Computed values

crystal & symmetry & system & method & remark & electronic DOS in a window of about ±0.4 eV centered on the Fermi energy [states/eV per atom] \\
\hline
Mg3P4Sb2 & #215 & neutral vacant antimony site (site 2 of 2), 36-atom cell & r2SCAN+rVV10 & - & 0.170 \\
cubic CTa & - & - & LDA & doubtful & 0.305 \\
CN3Ta2W2 & #35 & neutral vacant carbon site, 32-atom cell & r²SCAN & - & 0.289 \\
Ag9AuIn2 & #123 & neutral vacant silver site (site 1 of 4), 24-atom cell & GGA-PBEsol & - & 0.295 \\